DFT results

Q: What does HSE06 give for a thin (100)-oriented layer of Cr$_{4}$Ru (around 10 Å thick, {210} surface in the parent cubic setting)?
A: The work function Φ is 4.28 eV.

Q: What does vdW-DF-cx give for a thin (110)-oriented layer of RhRuTiZn (t ≈ 8 Å, outermost Rh atoms replaced with Ni)?
A: The work function Φ is 4.07 eV.

Task: estimate the BEEF-vdW result for the (001) surface of ScGaAl (space group Pnma) (7.9 Å film).
Answer: work function Φ 3.54 eV

Q: What does PBEsol give for the (0001) surface of Co2Ni3Cu (space group P-3m1) (18.2 Å film)?
A: The work function Φ is 5.06 eV.

Q: What does r2SCAN+SOC give for the (110) surface of Al$_{2}$Ir$_{3}$Mo (space group P4/mmm, #123) (6.1 Å thick film)?
A: The work function Φ is 4.87 eV.

Task: estimate the HSE06 result for the (010) surface of Co$_{2}$S$_{2}$Sc$_{7}$ (space group Imm2, #44) (6.8 Å thick film).
Answer: work function Φ 3.80 eV

Task: estimate the PBEsol result for the (110) surface of Au$_{4}$HfMn (space group P4/mmm, #123) (9.8 Å thick film).
Answer: work function Φ 4.74 eV

Task: estimate the HSE06 result for the (110) surface of CuRhTi (space group I4mm, #107) (6.7 Å thick film).
Answer: work function Φ 4.44 eV

Task: estimate the PBEsol result for the (010) surface of B$_{4}$ReU (space group Cmmm, #65) (4.6 Å thick film).
Answer: work function Φ 3.31 eV

Task: estimate the PBEsol result for the (101) surface of Ca3Ag2Zn (space group P4/mmm) (6.9 Å film).
Answer: work function Φ 3.13 eV

Task: estimate the BEEF-vdW result for the (100) surface of Al$_{5}$Ti (space group Cmmm, #65) (7.9 Å thick film).
Answer: work function Φ 4.54 eV

Q: What does r²SCAN give for the (101) surface of AuIn$_{4}$Ni (space group P4/mmm, #123) (11.0 Å thick film)?
A: The work function Φ is 4.11 eV.

Q: What does r²SCAN give for the (11$\bar{2}$0) surface of BaCu$_{2}$Mg (space group P6$_{3}$/mmc, #194) (9.0 Å thick film)?
A: The work function Φ is 2.87 eV.

Task: estimate the r²SCAN result for a thin (11$\bar{2}$0)-oriented layer of Ba$_{5}$Sr$_{2}$ (~10 Å thick ({110} of the parent cubic lattice), outermost Ba replaced by La).
Answer: work function Φ 2.77 eV

Task: estimate the rVV10 result for a thin (001)-oriented layer of BaCaSn (t ≈ 10 Å, outermost Ba atoms replaced with Pd).
Answer: work function Φ 3.57 eV

Q: What does HSE06 give for the (100) surface of Cu$_{2}$MoTi$_{5}$ (space group I4/mmm, #139) (8.9 Å thick film)?
A: The work function Φ is 4.19 eV.

Q: What does HSE06 give for the (001) surface of Au$_{2}$CaMg$_{4}$ (space group P4$_{2}$/mnm, #136) (6.7 Å thick film)?
A: The work function Φ is 3.48 eV.

Task: estimate the r²SCAN result for the (11-20) surface of CrIr2Pd (space group R-3m) (13.4 Å film).
Answer: work function Φ 4.70 eV

Q: What does HSE06 give for a thin (100)-oriented layer of NSb$_{2}$Sr$_{4}$ (thickness: approx. 10 Å, indexing: ordered cell, substitution: As for outermost Sb)?
A: The work function Φ is 3.44 eV.

Task: estimate the r²SCAN result for the (10-10) surface of ZrTiSn (space group P-62m) (19.3 Å film).
Answer: work function Φ 3.77 eV

Q: What does mTASK give for the (10$\bar{1}$1) surface of In$_{6}$MgSn$_{2}$ (space group P$\bar{3}$m1, #164) (8.2 Å thick film) (remark: doubtful)?
A: The work function Φ is 3.62 eV.

Q: What does r²SCAN give for the (100) surface of Co$_{3}$Ni$_{8}$ (space group C2/m, #12) (3.8 Å thick film)?
A: The work function Φ is 4.66 eV.

Task: estimate the r²SCAN result for the (010) surface of CuGe$_{2}$Sr$_{2}$ (space group C2/m, #12) (8.7 Å thick film).
Answer: work function Φ 2.79 eV

Task: estimate the PBEsol result for the (010) surface of Ag$_{2}$Al (space group P2$_{1}$/m, #11) (7.5 Å thick film).
Answer: work function Φ 4.29 eV

Q: What does PBEsol give for the (100) surface of CuGaSi$_{2}$Sr (space group I$\bar{4}$m2, #119) (4.3 Å thick film)?
A: The work function Φ is 3.61 eV.

Q: What does v2-sregTM give for the (10$\bar{1}$0) surface of Al$_{3}$Ge$_{2}$Mg$_{3}$Pt (space group P$\bar{6}$2m, #189) (5.8 Å thick film)?
A: The work function Φ is 4.17 eV.

Task: estimate the r²SCAN result for the (110) surface of Al$_{3}$CoIrRh (space group P4mm, #99) (4.2 Å thick film) (remark: doubtful: the k-mesh, or the interpolation on it, may be too coarse).
Answer: work function Φ 4.82 eV

Q: What does WC give for the (11$\bar{2}$0) surface of ordered In$_{0.8}$Ga$_{0.2}$Te$_{0.6}$Se$_{0.4}$ (space group R$\bar{3}$m, #166) (8.4 Å thick film)?
A: The work function Φ is 4.35 eV.

Q: What does r²SCAN give for the (110) surface of Ta$_{2}$Ti (space group I4/mmm, #139) (9.3 Å thick film)?
A: The work function Φ is 4.80 eV.

Q: What does LDA give for a sheet of PtPdTe3Se (space group P3m1) (1 layer) (remark: doubtful)?
A: The work function Φ is 5.22 eV.

Task: estimate the HISS result for a thin (010)-oriented layer of Ni$_{2}$SbSn (thickness: approx. 10 Å, indexing: ordered cell, substitution: Au for outermost Sn).
Answer: work function Φ 4.90 eV

Q: What does r2SCAN+SOC give for the (10$\bar{1}$0) surface of BaInPt$_{2}$ (space group P6$_{3}$/mmc, #194) (12.0 Å thick film)?
A: The work function Φ is 3.50 eV.